r²SCAN+rVV10 gives In (101)/Ag₂SO₄ (001) (remark: this method failed a lab check: work of separation) a work of separation of 0.877 J/m².

r²SCAN+rVV10 with HSE06 band edges gives a NaInSe₂ (112̄0)/RbErS₂ (101̄4) junction, fit 3 (remark: 4f levels left out) a valence offset (film less substrate) of -0.173 eV and a conduction offset (film less substrate) of -1.55 eV.

r²SCAN+rVV10 with HSE06 band edges predicts that R-3m Bi4Se3(0001) on I41/amd TiO2(101) (remark: this method failed a lab check: a barrier's change between two metals on one substrate) has an electron barrier of 0.233 eV and a hole barrier of 3.36 eV.

r²SCAN+rVV10 with HSE06 band edges predicts that I-4 BAsO4(100) on Pm-3m CsHgF3(110) has a valence offset (film less substrate) of -1.75 eV and a conduction offset (film less substrate) of 2.66 eV.